Computed values

## Y4ScSe4 (space group I4/m), (110) surface, 6.2 Å film
vdW-DF-cx results
remark: doubtful: it includes the strain energy of another functional's geometry
surface energy per unit area: 0.97 J/m^2

## SrCaSiGeN2 (space group Pm)
DFT (PBEsol) results
average volume per atom: 16.3 Å³ per atom

## MnTiSb (space group P4/nmm, No. 129)
DFT (PBEsol) results
lowest optical-branch frequency at the BZ center (negative for an imaginary mode): 101.2 cm^-1

## Sn₂Mn₂Cu (space group Pmma, No. 51), Al replacing Sn (6-fold site), Al doping level: 12.5%
hybrid DFT (HSE06) results
electronic density of states near the Fermi level (within about 0.4 eV): 0.332 states/eV per atom
spin polarisation in the vicinity of the Fermi level: -12.79 %
M_tot per cell: 30.78 μB
highest spin magnetic moment among all atomic sites: 4.148 μB

## delafossite GaCuO₂, Bi replacing Ga, Bi doping level: 25%
hybrid DFT (HSE06) results
a: 3.173 Å
lattice parameter c: 17.10 Å
mean dopant-site bond length (CN = 6): 2.291 Å
relative change in volume per atom: 13.17 %

## Pd₃Mn₂ (space group I4/mmm, No. 139), Pt replacing Pd (next to 5 Mn and 9 Pd), Pt doping level: 16.7%
PBEsol+DMFT results
remark: not the ground state
maximum PM-phase persistent d-shell moment: 4.051 μB
max. d-shell μ_inst: 4.130 μB

## SnAgCsCl₆ (space group P312, No. 149)
DFT (LDA) results
electron effective mass m*: 1.12 m_e

## H₆NC₂OCl (space group P2₁/m, No. 11), P replacing C (next to 3 H), 1 out of 8
PBEsol+D3 results
M_tot per cell: 1 μB
highest spin magnetic moment among all atomic sites: 0.142 μB

## SnRbCsBr₆ (space group F-43m, No. 216)
DFT (PBEsol) results
formation enthalpy: -1.39 eV atom⁻¹

## SnAg₂S₂Te (space group Cmc2₁, No. 36), (100)-oriented surface, film 12.3 angstroms in thickness
HISS results
computed energy band gap: 2.40 eV

## Ti₄Sr₄O₁₁ (space group Pmm2, No. 25), neutral Sr-site vacancy (site 1 of 4), relative to the pure elements, supercell of 38 atoms
hybrid DFT (HSE06) results
remark: doubtful: it includes the strain energy of another functional's geometry
ΔEf: 2.49 eV

## Y2CI2 (space group P-3m1), sheet, 2 layers
rVV10 results
electron affinity: 4.71 eV